Within r²SCAN, NiMoN2 (space group #194) is found to have a density of 6.94 g/cm³, an energy above competing phases of 166 meV/atom, a cohesive energy of 5.13 eV/atom and a states at Fermi level of 0.54 per eV per atom. Within r²SCAN, Ni7Ge (space group #225) is found to have a density of 9.28 g/cm³, an energy above competing phases of 21 meV/atom, a cohesive energy of 4.66 eV/atom and a states at Fermi level of 0.85 per eV per atom.